DFT results

## AgIn5Te8 (P-42m, No. 111), n-type carriers
r2SCAN+SOC results
remark: The undoped crystal's own electrons and holes change the coefficient by 10 μV/K or more up to 10¹⁸ per cm³ at 900 K, and the second set's often at heavier doping and lower temperature too. Those values hang on the gap, and on giving electrons and holes the same relaxation time. r2SCAN usually makes a gap too narrow. HSE06 gives these bands a gap of 0.90 eV
Seebeck coefficient (1e+18 cm⁻³ doping, 600 K): -396 uV/K
Seebeck coefficient (1e+19 cm⁻³ doping, 600 K): -232 uV/K
Seebeck coefficient (1e+20 cm⁻³ doping, 600 K): -131 uV/K
Seebeck coefficient (1e+21 cm⁻³ doping, 600 K): -68 uV/K

## CsLaS2 (R-3m, No. 166), positive charge carriers (holes)
HSE06+SOC results
Seebeck coefficient (1e+18 cm⁻³ doping, 600 K): 781 uV/K
Seebeck coefficient (1e+19 cm⁻³ doping, 600 K): 583 uV/K
Seebeck coefficient (1e+20 cm⁻³ doping, 600 K): 387 uV/K
Seebeck coefficient (1e+21 cm⁻³ doping, 600 K): 201 uV/K

## Mg2Nb2O7 (P-1, No. 2), n-type carriers
HSE06+SOC results
Seebeck coefficient (1e+18 cm⁻³ doping, 600 K): -763 uV/K
Seebeck coefficient (1e+19 cm⁻³ doping, 600 K): -564 uV/K
Seebeck coefficient (1e+20 cm⁻³ doping, 600 K): -366 uV/K
Seebeck coefficient (1e+21 cm⁻³ doping, 600 K): -170 uV/K

## Na2LiAlP2 (Cmce, No. 64), n-type carriers
r2SCAN+SOC results
Seebeck coefficient (1e+18 cm⁻³ doping, 600 K): -637 uV/K
Seebeck coefficient (1e+19 cm⁻³ doping, 600 K): -439 uV/K
Seebeck coefficient (1e+20 cm⁻³ doping, 600 K): -245 uV/K
Seebeck coefficient (1e+21 cm⁻³ doping, 600 K): -82 uV/K

## In2SiF6 (Fmmm, No. 69), positive charge carriers (holes)
HSE06+SOC results
Seebeck coefficient (1e+18 cm⁻³ doping, 600 K): 606 uV/K
Seebeck coefficient (1e+19 cm⁻³ doping, 600 K): 408 uV/K
Seebeck coefficient (1e+20 cm⁻³ doping, 600 K): 214 uV/K
Seebeck coefficient (1e+21 cm⁻³ doping, 600 K): 65 uV/K

## zircon-type HoVO4, n-type carriers
r2SCAN+SOC results
Seebeck coefficient (1e+18 cm⁻³ doping, 600 K): -608 uV/K
Seebeck coefficient (1e+19 cm⁻³ doping, 600 K): -410 uV/K
Seebeck coefficient (1e+20 cm⁻³ doping, 600 K): -219 uV/K
Seebeck coefficient (1e+21 cm⁻³ doping, 600 K): -74 uV/K

## FeB-type HfSi, n-type carriers
HSE06+SOC results
Seebeck coefficient (1e+18 cm⁻³ doping, 600 K): -30 uV/K
Seebeck coefficient (1e+19 cm⁻³ doping, 600 K): -31 uV/K
Seebeck coefficient (1e+20 cm⁻³ doping, 600 K): -33 uV/K
Seebeck coefficient (1e+21 cm⁻³ doping, 600 K): -41 uV/K

## Cu2ZnGeTe2S2 (C2, No. 5), positive charge carriers (holes)
HSE06+SOC results
Seebeck coefficient (1e+18 cm⁻³ doping, 600 K): 607 uV/K
Seebeck coefficient (1e+19 cm⁻³ doping, 600 K): 411 uV/K
Seebeck coefficient (1e+20 cm⁻³ doping, 600 K): 230 uV/K
Seebeck coefficient (1e+21 cm⁻³ doping, 600 K): 105 uV/K

## Hf2Ru3Sb2 (R3m, No. 160), positive charge carriers (holes)
r2SCAN+SOC results
remark: The undoped crystal's own electrons and holes change the coefficient by 10 μV/K or more up to 10¹⁸ per cm³ at 600 K and up to 10¹⁹ at 900 K, and the second set's often at heavier doping and lower temperature too. Those values hang on the gap, and on giving electrons and holes the same relaxation time. HSE06 gives these bands a gap of 1.05 eV
Seebeck coefficient (1e+18 cm⁻³ doping, 600 K): 519 uV/K
Seebeck coefficient (1e+19 cm⁻³ doping, 600 K): 369 uV/K
Seebeck coefficient (1e+20 cm⁻³ doping, 600 K): 188 uV/K
Seebeck coefficient (1e+21 cm⁻³ doping, 600 K): 63 uV/K

## HgCdTe2 (P-4m2), holes
HSE06+SOC results
Seebeck coefficient (1e+18 cm⁻³ doping, 600 K): 485 uV/K
Seebeck coefficient (1e+19 cm⁻³ doping, 600 K): 341 uV/K
Seebeck coefficient (1e+20 cm⁻³ doping, 600 K): 160 uV/K
Seebeck coefficient (1e+21 cm⁻³ doping, 600 K): 54 uV/K

## Ba2Ti7O16 (R-3), holes
HSE06+SOC results
Seebeck coefficient (1e+18 cm⁻³ doping, 600 K): 808 uV/K
Seebeck coefficient (1e+19 cm⁻³ doping, 600 K): 610 uV/K
Seebeck coefficient (1e+20 cm⁻³ doping, 600 K): 411 uV/K
Seebeck coefficient (1e+21 cm⁻³ doping, 600 K): 211 uV/K

## ordered Ba0.25Sr0.75BiO3 (P1, No. 1), n-type carriers
HSE06+SOC results
Seebeck coefficient (1e+18 cm⁻³ doping, 600 K): -471 uV/K
Seebeck coefficient (1e+19 cm⁻³ doping, 600 K): -279 uV/K
Seebeck coefficient (1e+20 cm⁻³ doping, 600 K): -136 uV/K
Seebeck coefficient (1e+21 cm⁻³ doping, 600 K): -59 uV/K

## CuPO3 (R-3, No. 148), n-type carriers
HSE06+SOC results
Seebeck coefficient (1e+18 cm⁻³ doping, 600 K): -565 uV/K
Seebeck coefficient (1e+19 cm⁻³ doping, 600 K): -367 uV/K
Seebeck coefficient (1e+20 cm⁻³ doping, 600 K): -180 uV/K
Seebeck coefficient (1e+21 cm⁻³ doping, 600 K): -42 uV/K

## PbTe2 (Pa-3, No. 205), n-type carriers
HSE06+SOC results
Seebeck coefficient (1e+18 cm⁻³ doping, 600 K): 16 uV/K
Seebeck coefficient (1e+19 cm⁻³ doping, 600 K): -140 uV/K
Seebeck coefficient (1e+20 cm⁻³ doping, 600 K): -223 uV/K
Seebeck coefficient (1e+21 cm⁻³ doping, 600 K): -116 uV/K

## Ba2V2O7 (P-1), electrons
HSE06+SOC results
remark: The electrons are so heavy that they may hop rather than move in bands, which the calculation assumes
Seebeck coefficient (1e+18 cm⁻³ doping, 600 K): -790 uV/K
Seebeck coefficient (1e+19 cm⁻³ doping, 600 K): -591 uV/K
Seebeck coefficient (1e+20 cm⁻³ doping, 600 K): -393 uV/K
Seebeck coefficient (1e+21 cm⁻³ doping, 600 K): -194 uV/K

## SrBiO3 (R-3c, No. 167), positive charge carriers (holes)
r2SCAN+SOC results
remark: The undoped crystal's own electrons and holes change the coefficient by 10 μV/K or more up to 10²¹ per cm³ at 300 K, up to 10²¹ at 600 K and up to 10²¹ at 900 K, and the second set's often at heavier doping and lower temperature too. Those values hang on the overlap, and on giving electrons and holes the same relaxation time. r2SCAN can close a real gap. HSE06 gives these bands no gap
Seebeck coefficient (1e+18 cm⁻³ doping, 600 K): 7 uV/K
Seebeck coefficient (1e+19 cm⁻³ doping, 600 K): 7 uV/K
Seebeck coefficient (1e+20 cm⁻³ doping, 600 K): 7 uV/K
Seebeck coefficient (1e+21 cm⁻³ doping, 600 K): 5 uV/K

## PbSb2Te4 (R-3m), electrons
r2SCAN+SOC results
remark: The undoped crystal's own electrons and holes change the coefficient by 10 μV/K or more up to 10¹⁸ per cm³ at 300 K, up to 10¹⁹ at 600 K and up to 10²⁰ at 900 K, and the second set's often at heavier doping and lower temperature too. Those values, of which some even have their sign reversed, hang on the gap, and on giving electrons and holes the same relaxation time. r2SCAN usually makes a gap too narrow. HSE06 gives these bands a gap of 0.12 eV
Seebeck coefficient (1e+18 cm⁻³ doping, 600 K): -19 uV/K
Seebeck coefficient (1e+19 cm⁻³ doping, 600 K): -136 uV/K
Seebeck coefficient (1e+20 cm⁻³ doping, 600 K): -99 uV/K

## Cs2NaSmCl6 (Fm-3m), electrons
hybrid DFT (HSE06) results
Seebeck coefficient (1e+18 cm⁻³ doping, 600 K): -746 uV/K
Seebeck coefficient (1e+19 cm⁻³ doping, 600 K): -548 uV/K
Seebeck coefficient (1e+20 cm⁻³ doping, 600 K): -350 uV/K
Seebeck coefficient (1e+21 cm⁻³ doping, 600 K): -164 uV/K

## AuAlTe2 (Pccm, No. 49), positive charge carriers (holes)
HSE06+SOC results
Seebeck coefficient (1e+18 cm⁻³ doping, 600 K): 507 uV/K
Seebeck coefficient (1e+19 cm⁻³ doping, 600 K): 312 uV/K
Seebeck coefficient (1e+20 cm⁻³ doping, 600 K): 143 uV/K
Seebeck coefficient (1e+21 cm⁻³ doping, 600 K): 68 uV/K

## C8H8BF2LiN2O4 (P21/m, No. 11), n-type carriers
r2SCAN+SOC results
remark: The electrons are so heavy that they may hop rather than move in bands, which the calculation assumes
Seebeck coefficient (1e+18 cm⁻³ doping, 600 K): -768 uV/K
Seebeck coefficient (1e+19 cm⁻³ doping, 600 K): -569 uV/K
Seebeck coefficient (1e+20 cm⁻³ doping, 600 K): -370 uV/K
Seebeck coefficient (1e+21 cm⁻³ doping, 600 K): -161 uV/K

## α-GeS, n-type carriers
r2SCAN+SOC results
Seebeck coefficient (1e+18 cm⁻³ doping, 600 K): -641 uV/K
Seebeck coefficient (1e+19 cm⁻³ doping, 600 K): -444 uV/K
Seebeck coefficient (1e+20 cm⁻³ doping, 600 K): -258 uV/K
Seebeck coefficient (1e+21 cm⁻³ doping, 600 K): -96 uV/K

## BaSnTeO6 (P-31c, No. 163), positive charge carriers (holes)
HSE06+SOC results
remark: The holes are so heavy that they may hop rather than move in bands, which the calculation assumes
Seebeck coefficient (1e+18 cm⁻³ doping, 600 K): 852 uV/K
Seebeck coefficient (1e+19 cm⁻³ doping, 600 K): 654 uV/K
Seebeck coefficient (1e+20 cm⁻³ doping, 600 K): 456 uV/K
Seebeck coefficient (1e+21 cm⁻³ doping, 600 K): 258 uV/K

## BaCa(CO3)2 (P21/m), electrons
HSE06+SOC results
Seebeck coefficient (1e+18 cm⁻³ doping, 600 K): -709 uV/K
Seebeck coefficient (1e+19 cm⁻³ doping, 600 K): -511 uV/K
Seebeck coefficient (1e+20 cm⁻³ doping, 600 K): -314 uV/K
Seebeck coefficient (1e+21 cm⁻³ doping, 600 K): -127 uV/K

## GeP2S6 (R3, No. 146), positive charge carriers (holes)
HSE06+SOC results
Seebeck coefficient (1e+18 cm⁻³ doping, 600 K): 798 uV/K
Seebeck coefficient (1e+19 cm⁻³ doping, 600 K): 599 uV/K
Seebeck coefficient (1e+20 cm⁻³ doping, 600 K): 401 uV/K
Seebeck coefficient (1e+21 cm⁻³ doping, 600 K): 201 uV/K